{"compound": "loss of one I atom from adsorbed AlCl3I to the Al/Sc-terminated Al3Sc(111) surface, leaving AlCl3* and I*", "method": "harmonic transition-state theory on rev-vdW-DF2", "remark": "this method missed its lab check on barriers", "log10 of the forward rate constant in s⁻¹ (200 °C)": 10.5, "log10 of the forward rate constant in s⁻¹ (300 °C)": 10.8, "log10 of the forward rate constant in s⁻¹ (400 °C)": 11.0, "log10 of the backward rate constant in s⁻¹ (300 °C, per site at unit coverages)": 4.5}
{"compound": "a single Cu adatom at an A step (with a square microfacet) of Pt(111)", "method": "transition-state theory on RPBE with PBEsol's prefactor", "remark": "the same calculation in r2SCAN+rVV10 missed its lab check on barriers; only a scale, as the barrier is under 3 kT", "rate per path of hopping on the terrace (400 °C) [s⁻¹]": 1.4e+11}
{"compound": "gas-phase dissociative electron attachment e⁻ + RuEt(CO)2 → Ru(CO)2⁻ + C2H5", "method": "CCSD(T)//ωB97X-D3(BJ)", "remark": "not checked against measurements", "thermochemical threshold energy at 0 K [eV]": 1.16}
{"compound": "S at the Σ9 symmetric tilt grain boundary with [1-10] tilt axis and (221) habit plane in fcc Ag", "system": "on an Ag site at a distance of 3.9 Å from the grain boundary plane, 1 solute atom per 0.76 nm² of boundary", "method": "r2SCAN meta-GGA", "remark": "this method missed its lab check", "segregation energy from a substitutional site in bulk Ag (negative if bound) [eV]": 0.03}
{"compound": "gaseous Al(acac)3⁻", "system": "doublet, anion of: tris(acetylacetonato)aluminium", "method": "ωB97X-D3(BJ)", "Hirshfeld charge on the Al atom [e]": 0.53, "least positive Hirshfeld charge on one acetylacetonato ligand [e]": -0.92, "most positive Hirshfeld charge on one acetylacetonato ligand [e]": -0.31, "Hirshfeld spin population on the Al atom": 0.02, "lowest Hirshfeld spin population on one acetylacetonato ligand": 0.01, "highest Hirshfeld spin population on one acetylacetonato ligand": 0.97}
{"compound": "substitutional fluorine impurity on a host site 0.7 Å below the stepped (211) face of iridium", "system": "F moves off-site on relaxation", "method": "RPBE on rescaled rev-vdW-DF2 geometries", "remark": "the same calculation in rev-vdW-DF2 missed its lab check on pure metals; metastable, as the impurity lies lower away from the site", "substitution energy (F taken from gaseous HF minus ½ H2, Ir returned to solid Ir) [eV]": 2.00, "segregation energy (from the like site 4.6 Å deep, negative if this site is favored) [eV]": -2.66}
{"compound": "the reaction Al(N(CH3)2)2Cl* → Al(N(CH3)2)Cl* + N(CH3)2* on Al-terminated θ-CuAl2(001)", "method": "RPBE//rev-vdW-DF2", "activation barrier from the adsorbed reactant [eV]": 0.47, "energy of the transition state relative to the gas-phase reactant [eV]": -0.86}
{"compound": "one Mg atom on a suspended graphene membrane with two adjacent carbon atoms missing", "system": "as adsorbed", "method": "r²SCAN+rVV10", "Bader charge of Mg [e]": 1.30, "Hirshfeld moment of Mg [μB]": 0.31, "net spin moment [μB]": 0, "shortest Mg-C distance [Å]": 2.33}